First-principles data

When face-centered cubic Ti is calculated with PET-OMat-S (machine-learned potential), the energy relative to hcp is 47.13 meV atom⁻¹.